Computed values

According to PBEsol ΔSCF on r²SCAN geometries, W on In's site next to interstitial O in bixbyite In2O3 in Ia-3 (charge +3, on the In site with 6 O at 2.13 to 2.23 Å, atom: W with 7 O at 1.87 to 2.06 Å, part of the defect) (remark: such values missed their lab check, which had only other elements) has a W 4f BE shift referenced to the tungsten-on-indium defect with charge +3 of 0.08 eV.

According to transition-state theory on r²SCAN+rVV10, the reaction [C4H10N]* + Hf(NMe2)4 → NMe2* + [C4H10N]Hf(NMe2)3 (Hf(NMe2)4 = tetrakis(dimethylamido)hafnium) at a full inhibitor layer of butylamine (bound by BuNH2 + OH* → C4H10N* + H2O; 4.2 per nm²), less one molecule per cell, on amorphous HfO2 with 6.7 OH per nm² (1.19 nm² cell, gas at 10 Pa) (remark: not checked against measurements; from a constrained structure, not a true saddle; one patch of a glass that a learned potential made; the constraint may raise the top; the products lie above the transition state; with estimated vibrations) has a log10 A (s⁻¹), reaction from the adsorbed state, 250 °C of 7.5 and a log10 of the first-order rate constant for reaction of the adsorbed species, in s⁻¹, at 250 °C of -1.5.

According to r²SCAN+rVV10//rev-vdW-DF2, the CH$_{3}$CHCHC(CH$_{3}$)O adsorbate on Mo(110) (remark: the same calculation in rev-vdW-DF2 missed its lab check on binding energies) has a ΔG$_{ads}$ (harmonic approximation, 200 °C, 10 Pa) of -1.99 eV, a ΔG$_{ads}$ (harmonic approximation, 300 °C, 10 Pa) of -1.67 eV and a ΔG$_{ads}$ (harmonic approximation, 400 °C, 10 Pa) of -1.36 eV.

According to r²SCAN+rVV10, the reaction Si-O + NH3 → Si-NH2 + H-O of one molecule with one Si-O bond in a-SiOₓ (x = 1.75, Si$_{40}$O$_{70}$ model) (at one 1.63 Å bond picked for a low transition state, with the attacked Si bonded to 4 O, and the leaving O to 2 Si at an angle of 140° to the bond, with the molecule beside it, before it reacts) (remark: the glass is a bond-switching model) has a Bader charge on Si at the site of attack of 3.26 e, a Bader charge q(O) of the leaving atom of -1.64 e, a Bader charge on the N atom of the molecule of -1.39 e and a partial charge (Bader) on the transferred H of 0.48 e.

According to ωB97M-V/SMD//B3LYP-D4, the first intermediate in the aqueous cleavage of the Si-N bond of Si(OH)2-NH in the ring Si(OH)2NH(SiH2NH)3 (a cluster model of silicon nitride) by HF (3 further explicit waters, etchant at 1 mol/L, associative path; at this point: adduct) has a bond order (Wiberg) of the Si–N linkage to the departing fragment of 0.70, an intrinsic atomic orbital (IAO) charge on the Si center of 1.84 e, an IAO atomic charge on the departing N atom of -1.17 e and a WBI(Si–F, new bond) of 0.50.

At the HISS level, C on N's site in beta-Si3N4 in P63/m (on the N site with 3 Si neighbours at a mean 1.74 Å, net spin 1 μB at charge 0 and 0 μB at charge -1, in a metastable form at charge 0) (remark: such values missed their lab check) shows an E$_{em}$ for electron capture at q = 0 (vertical, if radiative) of 3.20 eV, an E$_{opt}$ (vertical), electron photoionization to the conduction band from charge -1 of 4.92 eV, a vertical photoluminescence energy for hole capture at charge -1 of 1.71 eV and a vertical photoionisation energy for hole release from charge state 0 of 3.43 eV.

At the PBE0-D3(BJ)//ωB97X-D3(BJ) level, the gas-phase dissociative ionization e⁻ + NiCl2(C2H4) → NiCl(C2H4)⁺ + Cl + 2 e⁻ (remark: not checked against measurements) shows a 0 K thermochemical limit for the reaction of 11.24 eV.

At the HSE06 hybrid DFT level, a vacant Mg site adjacent to an interstitial H atom ($\mathrm{Va_{Mg}}$–$\mathrm{H_{i}}$) in magnesium oxide (charge +1, spin 1, about Cs symmetry, nucleus: Mg with 6 O at 2.00 to 2.23 Å, 4.81 Å from the atom with the most spin) (remark: HSE06, which gave the structure, may spread the hole too far; the isotropic part lacks core polarization) shows a ²⁵Mg HFC principal component A$_{ii}$ (smallest in magnitude) of 2.23 MHz, a ²⁵Mg principal hyperfine coupling constant of intermediate magnitude of 3.33 MHz and a principal value of A(²⁵Mg) with the greatest magnitude of 3.33 MHz.

At the HSE06 ΔSCF on r²SCAN geometries level, a Ga atom (neighbours O at 1.81, 1.83, 1.84 and 1.87 Å; nearest metal Zn at 2.71 Å) in low-density amorphous InGaZnO$_{4}$ (5.24 g/cm³) (defect-free, quenched sample 4) (remark: not checked against measurements; a learned potential made the glass) shows a ΔE$_{B}$(Ga 2p) with respect to the pristine-film Ga average of 0.00 eV.

According to HSE06 hybrid DFT, an oxygen–silicon divacancy ($\mathrm{Va_{O}}$–$\mathrm{Va_{Si}}$) in hafnon (hafnium silicate) (charge -3, spin 1/2, about Cs symmetry, nucleus: O with 2 Hf at 1.92 to 1.98 Å, 4.51 Å from the atom with the most spin) has an atomic p spin population ρ$_{p}$ (PAW sphere) of 0.011 electrons.

At the rev-vdW-DF2 level, one Ti atom on free-standing monolayer 1H-TaS2 with one S vacancy in the upper face (where it lands from above) (remark: the same calculation in r2SCAN+rVV10 missed its lab check) shows a z coordinate relative to the sheet's mid-plane of 2.20 angstrom.

According to RPBE on rescaled r²SCAN geometries, iodine trapped by the nitrogen vacancy in titanium nitride in #225 (remark: not checked against measurements; the small cell strains the interstitial, raising its energy; the small cell strains the trapped impurity, raising its energy) has a log10 of the vacancy-to-host-atom ratio at which half of the iodine is trapped at 100 °C of -77.6, a log10 of the vacancy-to-host-atom ratio at which half of the iodine is trapped at 400 °C of -42.7 and a log10 of the vacancy-to-host-atom ratio at which half of the iodine is trapped at 800 °C of -26.5.

At the r²SCAN+rVV10 level, the reaction Si-N + NH3 → Si-NH2 + H-N of one molecule with one Si-N bond in amorphous silicon nitride with excess silicon and 13 at.% incorporated H (SiN:H, simulated as Si$_{52}$N$_{56}$H$_{16}$) (at one 1.71 Å bond picked as typical, with the attacked Si bonded to 1 H and 3 N, and the leaving N to 3 Si at angles of 115° and 118° to the bond, before the molecule comes) (remark: the glass is a bond-switching model) shows a Bader charge on Si at the site of attack of 3.00 e and a Bader charge q(N) of the leaving atom of -2.34 e.

According to PBE0-D3(BJ)//ωB97X-D3(BJ), the gas-phase dissociative ionization e⁻ + IrCp(CO)(PH3) → IrCp(CO)⁺ + PH3 + 2 e⁻ (remark: not checked against measurements) has a 0 K thermochemical limit for the reaction of 9.49 eV.

At the LAK on r²SCAN geometries level, an H atom (neighbours Zn at 1.65 Å (which has 3 O), In at 1.90 Å (4 O); nearest O at 2.49 and 2.53 Å) at interstitial H (charge -1; as H on metal; nearest metals Zn at 1.6 Å, In at 1.9 Å, In at 2.9 Å, Zn at 3.1 Å and In at 3.5 Å) in amorphous indium-zinc oxide (5:1 In:Zn) (remark: such values missed their lab check, which had only other elements; a learned potential made the glass; usually not the lowest form at this charge) shows a nuclear quadrupole coupling constant C_Q of ²H of 0.052 MHz and a quadrupole asymmetry parameter η of 0.71.

At the rev-vdW-DF2 level, the reaction Co(iPr-dad)* → Co(CH3CH(CH3)NCHCNCH(CH3)CH3)* + H* on Si-terminated CoSi2(111) (iPr-dad: 1,4-diisopropyl-1,4-diazabutadiene) (remark: this method missed its lab check; the barrier may be too low, as DFT didn't follow the whole path) shows an activation barrier relative to the adsorbed reactant of 1.00 eV.